DFT results

We ran PBEsol+D3 on Ge<sub>3</sub>Si<sub>3</sub>N<sub>8</sub> in R3, rhombohedral (remark: doubtful: it includes the strain energy of another functional's geometry) and found that its heat of formation is -0.8 eV atom⁻¹.

We ran vdW-DF on HfTaC2 in P-4m2 and found that its heat of formation is -0.5 eV atom⁻¹.